compound  space group  method  remark  E_mix (ref. TiPtSe2Te2 and TiPtS2Te2, both Cm) [meV/atom]
TiPtSeSTe2  P1  optB88-vdW  doubtful: it includes the strain energy of another functional's geometry  0.022